Calculated properties

KHgSb (No. 194), -4.5% axial strain in the [1$\bar{1}$00] direction by DFT (PBE) => elastic strain energy 10.10 meV atom⁻¹, uniaxial stress (+ tensile, − compressive) -2.125 GPa
TiSi2O6 (C222), +2.4% biaxial strain in the (100) plane by DFT-LDA => elastic strain energy 8.645 meV atom⁻¹, avg. in-plane stress (+ = tension) 3.920 GPa